DFT results

crystal & symmetry & system & method & remark & result \\
\hline
hexagonal Ti$_{6}$CuGa$_{2}$ & P$\bar{6}$2m, #189 & V$_{Ti}^{×}$ defect (13-fold site), relative to the pure elements, supercell of 27 atoms & PBEsol & - & E$_{f}$ 2.84 eV \\
Ta2NbN3 & P63/mmc & neutral Ta vacancy, 48-atom cell, from the pure elements & TM & doubtful: it includes the strain energy of another functional's geometry & E$_{f}$ 2.99 eV \\
Ba2TeSe & P4/mmm & - & HSE06 & - & mixing enthalpy with respect to Pm$\bar{3}$m BaTe and Pm$\bar{3}$m BaSe 33.92 meV/atom \\
NiAl2O4 & I41/amd & Rh substituting for Al, 1 in 8 & r2SCAN & - & DOS within ~0.4 eV of E$_{F}$ 0.004 states/eV per atom; M$_{tot}$ per cell 8 Bohr magnetons; maximum spin magnetic moment on a single atom 1.699 Bohr magnetons \\
monoclinic FePd$_{4}$Co$_{2}$Pt$_{2}$ & C2/m, #12 & - & HSE06 & - & theoretical VBM–CBM gap 0.00 eV \\
trigonal Ag$_{8}$Cu & P$\bar{3}$m1, #164 & Cu$_{i}^{×}$ defect, supercell of 36 atoms & PBEsol & - & DOS within ~0.4 eV of E$_{F}$ 0.275 states/eV per atom \\
Ti3Mo2Zn & - & (101) film, about 9 Å thick ({310} on the underlying cubic axes) & r2SCAN & - & DOS within ~0.2 eV of E$_{F}$ 1.041 states/eV per atom \\
monoclinic BiSe$_{2}$ & C2/m, #12 & 2D sheet, 1-layer & SevenNet-0+D3(BJ) (machine-learned potential) & - & energy of cleavage 0.59 J m-2 \\
rhombohedral BaCu$_{2}$Al & R$\bar{3}$m, #166 & (10$\bar{1}$0) surface, 6.2 Å thick film & HSE06 & doubtful: it includes the strain energy of another functional's geometry & surface energy per unit area 1.00 J m-2 \\
tetragonal UOTe & P4/nmm, #129 & - & OFR2 & doubtful & DOS within ~0.4 eV of E$_{F}$ 1.140 states/eV per atom; spin polarization near the Fermi level 92.77 % \\
HfPd5Al & P4/mmm & - & r2SCAN & - & lattice parameter along the a axis 4.009 Å; c lattice constant 6.922 Å \\
triclinic RbSbS$_{2}$ & P$\bar{1}$, #2 & V$_{Rb}^{×}$ defect (site 1 of 2), relative to the pure elements, supercell of 32 atoms & SOGGA & doubtful: it includes the strain energy of another functional's geometry & E$_{f}$ 3.30 eV \\
tetragonal PdPb$_{2}$ & I4/mcm, #140 & (100) surface, 13.8 Å thick film & rev-vdW-DF2 & - & electron work function 3.87 eV \\
orthorhombic U$_{4}$CoPt$_{3}$Sn$_{2}$ & Amm2, #38 & - & PBEsol & - & total magnetic moment per atom 0.62 μB per atom \\
monoclinic CuZrBr$_{6}$ & C2, #5 & V$_{Br}^{×}$ defect (next to 1 Cu), supercell of 32 atoms & PBEsol+DMFT & - & highest long-lived on-site d-electron moment in the paramagnetic (PM) phase 0.003 Bohr magnetons; maximum equal-time d-shell moment 0.129 Bohr magnetons \\
NaAlP2Se6 & C2 & sheet, 3 layers & rVV10 & - & valence band maximum below the vacuum level 6.07 eV \\
orthorhombic ordered AlP$_{0.2}$As$_{0.2}$Sb$_{0.6}$ & Imm2, #44 & (010) surface, 6.3 Å thick film & r2SCAN & - & surface energy per unit area 0.76 J m-2 \\
monoclinic ZrCu$_{7}$Al$_{5}$ & Cm, #8 & Zn$_{Al}$ defect (next to 5 Al, 8 Cu and 1 Zr), 1 out of 10 & r2SCAN+rVV10 & - & substitution energy E$_{sub}$ 0.51 eV \\
Sr2Pd2Bi3 & C2/m & (100) surface, 15.9 Å film & r2SCAN+SOC & doubtful: it includes the strain energy of another functional's geometry & surface energy per unit area 0.39 J m-2 \\
triclinic ordered NaInAs$_{0.75}$P$_{0.25}$ & P1, #1 & - & HSE06 & - & B$_{0}$ 32 GPa \\
BaCaCdPAs & Cmc21 & - & PBEsol & - & hole effective mass (harmonic mean over directions) 0.285 m_0; polycrystalline shear modulus in the Voigt-Reuss-Hill approximation 29.08 GPa; VRH Young's modulus 72.29 GPa; Poisson's ratio (Hill) 0.243; v$_{L}$ (polycrystal) 4.168 km/s; transverse elastic wave velocity in the polycrystal 2.429 km/s \\
RuIr3 & P-6m2 & Pt substituting for Ir (next to 12 Ir), 1 in 27 & HSE06 & - & DOS within ~0.4 eV of E$_{F}$ 0.813 states/eV per atom \\
Ga2AsSb & P3m1 & Ge substituting for Ga (next to 4 Sb), 1 in 16 & PBEsol & doubtful & substitution energy E$_{sub}$ 0.83 eV \\
Rb2ThCl2I4 & C2/m & neutral I vacancy, 36-atom cell, from the pure elements & PBEsol & - & E$_{f}$ 3.36 eV \\